compound & case & functional & remark & absolute IR intensity A per cell (E ∥ surface, both directions summed) [km/mol] \\
\hline
(0001)-oriented α-Al2O3 with a hydroxylated surface (15.3 bridging OH sites/nm²) & band of the bend of OH bonded to two Al and Hf (mixed with the bend of OH bonded to two Al; the highest in wavenumber of 3 such; one mode per cell) at the reacting site after the step O-H* + O-HfCl3* → (O)2HfCl2* + HCl (earlier: HfCl4 binds at O-H and loses Cl as HCl), 1.4 nm² per periodic cell & DFT (PBEsol) & not checked against measurements; the product may have lower forms; rough, from few k-points & 12 \\